Si, substitutional Au neighboring Cr at an interstitial site, spin-polarized, total moment 2 μB at charge state +1 and 3 μB at charge state 0; r2SCAN + one-dimensional multiphonon theory with HSE06 coupling (remark: may be a broken-symmetry spin state; from an extrapolated curve; other routes probably dominate; such values missed their lab check badly, and real capture can be far faster); σ_p(T = 300 K) for direct multiphonon capture of a hole at a defect of charge 0 9.7e-15 cm²
4H-SiC (P6₃mc), substitutional Mg impurity at the Si site neighboring a substitutional Ti impurity at the Si site, Si_k–Si_k site pair, M(q = -1) = 1 μ_B, M(q = -2) = 0 μ_B; HISS + one-dimensional multiphonon theory with HSE06 coupling (remark: from an extrapolated curve; other routes probably dominate; such values missed their lab check badly, and real capture can be far faster); σ_p(T = 300 K) for direct multiphonon capture of a hole at a defect of charge -2 4.4e-16 cm²
GaN, substitutional Be impurity at the Ga site neighboring a substitutional Ca impurity at the Ga site, spin-polarized, total moment 1 μB at charge state -1 and 0 μB at charge state -2; HISS + one-dimensional multiphonon theory with HSE06 coupling (remark: the pair isn't bound at some charges; from an extrapolated curve; other routes probably dominate; such values missed their lab check badly, and real capture can be far faster); σ_p(T = 300 K) for direct multiphonon capture of a hole at a defect of charge -2 7.3e-17 cm²
GaAs, As-on-Ga antisite neighboring a Ga vacancy, spin-polarized, total moment 1 μB at charge state 0 and 0 μB at charge state -1; r2SCAN + one-dimensional multiphonon theory with HSE06 coupling (remark: depends on the cell's size; from an extrapolated curve; near or past the s-wave limit, so it only shows fast capture; such values missed their lab check badly, and real capture can be far faster); σ_p(T = 300 K) for direct multiphonon capture of a hole at a defect of charge -1 9.1e-14 cm²
anatase TiO₂, substitutional Mg impurity at the Ti site, spin-polarized, total moment 2 μB at charge state +2 and 1 μB at charge state +1; r2SCAN + one-dimensional multiphonon theory with HSE06 coupling (remark: the same atoms are lower as another defect; one charge would lose its carrier to a band; from an extrapolated curve; other routes probably dominate; such values missed their lab check badly, and real capture can be far faster); direct multiphonon electron capture cross-section at room temperature, charge state +2 1e-21 cm²
sapphire (Al₂O₃), substitutional Hf impurity at the Al site neighboring H at an interstitial site, spin-polarized, total moment 1 μB at charge state +1 and 0 μB at charge state 0; r2SCAN + one-dimensional multiphonon theory with HSE06 coupling (remark: one charge is never the lowest (negative U); such values missed their lab check badly, and real capture can be far faster); σ_p(T = 300 K) for direct multiphonon capture of a hole at a defect of charge 0 7.2e-16 cm²
rutile SnO₂ (P4₂/mnm), substitutional Co impurity at the Sn site, spin-polarized, total moment 2 μB at charge state +1 and 1 μB at charge state 0; HISS + one-dimensional multiphonon theory with HSE06 coupling (remark: the spin is unsure; a lower electronic state was found; other routes probably dominate; such values missed their lab check badly, and real capture can be far faster); σ_p(T = 300 K) for direct multiphonon capture of a hole at a defect of charge 0 1.3e-17 cm²
hexagonal BN, B-on-N antisite, spin-polarized, total moment 1 μB at charge state -1 and 0 μB at charge state -2; HSE06 + one-dimensional multiphonon theory (remark: one vibration describes it poorly; the repulsion is overstated; such values missed their lab check badly, and real capture can be far faster); direct multiphonon electron capture cross-section at room temperature, charge state -1 1.8e-19 cm²; direct multiphonon electron capture cross-section at 150 K, charge state -1 8e-21 cm²; direct multiphonon electron capture cross-section at 450 K, charge state -1 7.6e-19 cm²; nonradiative electron capture coefficient at room temperature, direct multiphonon emission, for a center initially in charge state -1 1.9e-12 cm³/s; activation energy of the electron capture cross-section near 300 K, charge state -1 0.10 eV